Computed values

formula & method & minimum adatom–Co distance in the ground-state adsorption geometry [angstrom] & vertical distance above the outermost atom of the clean surface, at the minimum-energy site [angstrom] & net Bader charge at the lowest-energy adsorption site [e] & magnitude of the adatom's Hirshfeld magnetic moment (spin only) at the lowest-energy site [Bohr magnetons] & energy cost of moving from the fcc to the hcp hollow [eV] \\
\hline
single Ni adatom on 3% biaxially tensile-strained Co(0001) & RPBE & 2.32 & 1.74 & -0.08 & 0.97 & -0.114 \\